tetragonal TmSc2Bi [P4/mmm, no. 123] by Meep, on r2SCAN -> wire-grid extinction ratio (ER) at λ = 365 nm 31.1 dB, 365 nm transmittance as a wire-grid polarizer 65 %
rhombohedral YCr(BO3)2 [R-3, no. 148] by r²SCAN -> elastic shear modulus 78 GPa, Young's modulus 204 GPa